{"compound": "rutile GeO₂", "space_group": "P4₂/mnm", "system": "Nb-for-Ge substitution", "method": "HSE06", "nearest-neighbour Nb–O distance, charge state +1 [Å]": 1.94, "displacement of Nb from the lattice site in charge state +1 [Å]": 0.00, "nearest-neighbour Nb–O distance, charge state 0 [Å]": 1.98, "displacement of Nb from the lattice site in charge state 0 [Å]": 0.00}
{"compound": "cyclo[CH(O)CHCHCH₂CHCH]* + O* → cyclo[CH(O)CHCHCHCHCH]* + OH* on Ir(100)", "method": "rev-vdW-DF2", "dTS(C-H), breaking bond [Å]": 1.31, "dTS(H-O), forming bond [Å]": 1.19, "absolute value of the transition-state imaginary frequency, frozen slab [1/cm]": 951, "transition-state net Bader charge of the adsorbate [e]": -1.04, "ZPE correction to Ea,fwd [eV]": -0.15}